Calculated properties

DFT (r2SCAN) predicts that intermetallic Y5Pd4Ga (P4/mmm) has a modulus of rigidity (G) of 34.5 GPa, a Young's modulus of 91.8 GPa, a Poisson ratio (ν) of 0.33, a ρ of 7.19 g/cm³, an inverse volume compressibility of 90.5 GPa and a universal anisotropy factor A_U of 0.02.